Calculated properties

gaseous ScH, name: scandium monohydride by ωB97M-V//ωB97X-D3(BJ) → Sc 4s contribution to the orbital occupied by the extra electron at the optimized anion geometry 64 %, H 1s contribution to the orbital occupied by the extra electron at the optimized anion geometry 9 %, Sc 3d contribution to the orbital occupied by the extra electron at the optimized anion geometry 5 %, excess-electron orbital weight outside the occupied free-atom shells (relaxed anion) 23 %, r_rms of the extra electron's orbital in the relaxed anion 2.8 Å
quartz (SiO2) (space group P3_221), interstitial F atom by DD-RSH-CAM (remark: a lower state may be missing; this method missed its lab check) → lowest stable charge state -1 e
atomic B adsorbate on the NiSi2(111) surface with Si termination by RPBE//rev-vdW-DF2 (remark: the same calculation in rev-vdW-DF2 missed its lab check) → formation energy referenced to gas-phase BH3 and H2 0.64 eV
freestanding ZrO2 membrane with (011) faces and 8 cation layers, derived from the monoclinic P21/c polymorph, biaxially strained by +3%, no adsorbates by r2SCAN+rVV10 (remark: not checked against measurements; the k-mesh can miss a band edge) → depth of the bulk conduction band minimum below the mean vacuum level of the two faces 2.03 eV
gas-phase reaction BiMe2 → BiMe + Me by PBE0-D3(BJ) (remark: not checked against measurements) → bond dissociation enthalpy (BDE) at 298 K 166.0 kJ mol⁻¹, reaction entropy ΔS_r (298 K, 1 bar) 134 J/(mol K)
gaseous Sb(NEt2)3 by PBE0-D3(BJ) → dipole moment of the molecule, μ 0.22 D, energy of the highest occupied molecular orbital -5.71 eV, computed HOMO-LUMO energy gap 5.48 eV, zero point energy 1093.8 kJ mol⁻¹, standard molar entropy S°_m(298 K) 663 J/(mol K), wavenumber of the strongest IR-active mode in the harmonic approximation 3119 cm^-1
reaction Ru(acac)2(CO)2(g) + 8/3 SiH2I2(g) → RuSi(s) + SiI4(g) + 2 CH3CHO(g) + 4/3 CH3CCH(g) + 2/3 SiI2(g) + 4 CO(g) + 3 H2(g), acac: acetylacetonate by rev-vdW-DF2 (remark: this method missed its lab check, putting depositions too far uphill) → ΔE_rxn (electronic) 7.59 eV, ΔG at 200 °C with each gas at 1 bar 0.93 eV, ΔG at 300 °C with each gas at 1 bar -0.30 eV, ΔG at 400 °C with each gas at 1 bar -1.53 eV
pair of neutral Sc and Re atoms in vacuum, lowest unrestricted SCF solution located by scalar-relativistic r2SCAN → net number of unpaired spins at a separation of 1.3 Å 0.00, net number of unpaired spins at a separation of 1.4 Å 0.00, net number of unpaired spins at a separation of 1.5 Å 0.00, net number of unpaired spins at a separation of 1.6 Å 2, net number of unpaired spins at a separation of 1.8 Å 2
free-standing (011) slab of polar orthorhombic (Pca21) HfO2 with 8 cation layers, top and bottom surfaces each with 1 NH replacing oxygen per 37 Å² cell, polar direction c by r2SCAN+rVV10 (remark: not checked against measurements; it may have no barrier to the lower form; only metastable) → cation interlayer distance d_1,2, counted from the positive polar face 1.384 Å, cation interlayer distance d_2,3, counted from the positive polar face 1.992 Å, cation interlayer distance d_3,4, counted from the positive polar face 1.731 Å, cation interlayer distance d_4,5, counted from the positive polar face 2.002 Å, cation interlayer distance d_5,6, counted from the positive polar face 1.545 Å, cation interlayer distance d_6,7, counted from the positive polar face 1.925 Å
the aqueous conversion of [Hf(OH)5(H2O)]⁻ (octahedral, singlet) to [Hf(OH)5]⁻ (trigonal bipyramidal, singlet), balanced by liquid water by PBE0-D3(BJ)/SMD//B3LYP-D4 with no outer waters (remark: not checked against measurements) → standard free energy change ΔG° at 25 °C -1.5 kJ mol⁻¹
a-InGaZnO (In:Ga:Zn = 3:1:1), In atom (bonded to 5 O; 3.87 Å from the defect) at an O vacancy (charge +2; the missing O was bonded to 2 In and 2 Zn; nearest metals In at 2.0 Å, Zn at 2.3 Å, Zn at 2.3 Å, In at 3.0 Å and Zn at 3.4 Å) by HSE06 on r2SCAN geometries (remark: such values missed their lab check, which had only other elements; a learned potential made the glass; includes a lasting rearrangement of the glass) → ¹¹⁵In quadrupole coupling C_Q (eQV_zz/h) -268 MHz
gas-phase protolysis Ru(CH3)Cp(CO)2 + HCl → RuCpCl(CO)2 + CH4 by r2SCAN-D4//ωB97X-D3(BJ) (remark: the same calculation in ωB97M-V missed its lab check on transition metals' reaction enthalpies) → 298 K reaction enthalpy -96.0 kJ mol⁻¹